DFT results

Compound & System & Method & Remark & LDOS at E$_F$ (cation plane 7) [per eV per cation] & LDOS at E$_F$ (cation plane 8) [per eV per cation] & LDOS at E$_F$ (cation plane 9) [per eV per cation] & LDOS at E$_F$ (cation plane 10) [per eV per cation] & LDOS at E$_F$ (cation plane 11) [per eV per cation] & LDOS at E$_F$ (cation plane 12) [per eV per cation] \\
\hline
short-circuited Pt/BaTiO$_3$/Pt heterostructure (tetragonal P4mm film, all layers (001)-oriented) & 21 cation planes thick, ending in TiO2, fcc Pt strained to fit the film, abrupt single-domain model, planes counted from the interface that the polarization points away from & r²SCAN+rVV10 & not checked against measurements & 0.00022 & 6.7e-06 & 0.00073 & 3.1e-05 & 0.0039 & 0.00013 \\
short-circuited Pt/PbTiO$_3$/Pt heterostructure (tetragonal P4mm film, all layers (001)-oriented) & 17 cation planes thick, ending in TiO2, at -3% biaxial strain, fcc Pt strained to fit the film, abrupt single-domain model, planes counted from the interface that the polarization points away from & r²SCAN+rVV10 & not checked against measurements & 2.8e-07 & 9.4e-08 & 5.1e-08 & 2.5e-07 & 1.2e-06 & 7e-06 \\